## CO2 in P42/mnm, at 4 GPa
HSE06 results
calculated minimum direct band gap: 9.262 eV

## ZnMnF4 in P-1
r2SCAN results
remark: not the ground state
bulk modulus K: 95 GPa